DFT results

At the PBE level, the (110) surface of antifluorite Li2S in Fm-3m (10.1 Å film) shows a mean nearest-neighbour distance of 2.419 Å, a height difference between the highest and lowest nuclei in the film of 7.980 Å and a min. internuclear distance of 2.387 Å.
According to rev-vdW-DF2, TiFeCl6 in R3 (remark: doubtful: the gap is so narrow that the bands may be crossed or inverted) has a computed band gap of 0.04 eV.
According to PW91, a HfO2(100) slab in #137 (7.2 Å slab) (remark: doubtful: it includes the strain energy of another functional's geometry) has a surface energy per unit area of 1.05 J/m^2.
At the PBEsol level, ordered CoNiAs0.5P1.5 in #25 (remark: doubtful: the cell and its end members may not have kept one structure) shows an enthalpy of mixing ΔH_mix from the Pmma end members CoNiAs2 and CoNiP2 of 10.66 meV/atom.
At the WC level, tetragonal SrHfO3 in I4/mcm shows a computed band gap of 4.18 eV. Experiment gives SrHfO3 (cubic perovskite, Pm-3m) a band gap of 6.1 eV.
At the PBE+D3(BJ) level, a neutral vacancy on the Ti sublattice in TiSSe in #156 (supercell size: 27 atoms) shows a mean radial shift ⟨Δr⟩ of the defect's first neighbours (negative if inward) of 0.033 Å and a max. displacement of host atoms of 0.146 Å.
According to MACE-MPA-0 (machine-learned potential), a neutral Nb-on-Co antisite defect in TiNbCo4 in #216 (24 atoms per supercell, pure elements as reference) has a formation energy E_f of 0.91 eV.
At the PBEsol level, TaNbC in P31m shows a formation energy from the elements of -0.59 eV per atom.
At the PBE level, a film with its surfaces parallel to the (10-10) planes of Ti (about 13 Å thick, with niobium in place of the outermost titanium) shows a computed band gap of 0.00 eV.
At the SevenNet-0 (machine-learned potential) level, ZnCd2Sb2P4 in #111 shows a highest Gamma-point phonon wavenumber of the calculated cell of 227.7 cm⁻¹.
At the PET-OMat-S+D3(BJ) (machine-learned potential) level, the (10-10) surface of NaBaBi in P-62m (14.8 Å film) shows a surface energy per unit area of 0.61 J/m^2.
At the PBEsol level, the (010) surface of alumotantite (AlTaO4) (11.3 Å slab) shows an IP of 7.09 eV.
According to PBEsol, a 2D sheet of PtZrSnSe6 has a lattice parameter a of 6.427 Å and a geometric thickness (center to center of the outermost atoms) of 3.077 Å.
At the LDA level, a Pt2Sn3(0001) slab in #194 (19.5 Å slab) shows a workfunction of 4.23 eV.
According to PBE+D3(BJ), a LiZnP(110) slab in #216 (6.1 Å slab) has an electron affinity of 3.47 eV.
At the PBE level, substitutional Cl on the S site (site 2 of 2) in BiNb2SbS4 in #164 (substituted fraction x = 1/16) (remark: doubtful) shows a density of states N(E) averaged over approximately EF ± 0.4 eV of 0.276 states/eV per atom.